DFT results

Compound & Space group & System & Functional & Result \\
\hline
Zr5Si3N & P63/mcm & Mo substituting for Zr (8-fold site), 1 in 20 & optB88-vdW & electronic DOS in a window of about ±0.4 eV centered on the Fermi energy 0.408 states/eV per atom \\
USbBi & #129 & Pb atom occupying a Sb lattice site (Pb_Sb), site fraction 1/8 & r²SCAN & electronic DOS in a window of about ±0.4 eV centered on the Fermi energy 0.950 states/eV per atom; total spin moment ms of the cell 0.037 Bohr magnetons; largest atomic spin magnetic moment 2.315 Bohr magnetons \\